We ran rev-vdW-DF2 on Cl2ISi (P-1) and found that its volume is 33.1 Å3/atom.
We ran r²SCAN on Ni7Al3 (C2/m) and found that its volume is 11.1 Å3/atom.